PBEsol on HSE06 geometries run on hafnium zirconium oxide (HfZrO4) in Pc, Ti–H defect pair (Ti_Hf–H_i), polar orthorhombic phase, Hf and Zr in alternate (001) planes, charge -3, spin 1, about C1 symmetry, nucleus: Ti with 7 O at 2.18 to 2.42 Å, part of the defect and with the most spin (remark: transition-metal guests' couplings missed their lab check; the orbital term is left out, and may be large) finished: dipolar hyperfine constant T for ⁴⁷Ti (A∥ = a_iso + 2T) = -2.02 MHz
PBEsol on HSE06 geometries run on wurtzite AlN in P63mc, Ti on Al's site next to interstitial H, charge +1, spin 1/2, about Cs symmetry, nucleus: Ti with 4 N at 1.94 to 2.14 Å, part of the defect and with the most spin (remark: transition-metal guests' couplings missed their lab check; this charge is never the stable one; the orbital term is left out, and may be large) finished: dipolar hyperfine constant T for ⁴⁷Ti (A∥ = a_iso + 2T) = 13.7 MHz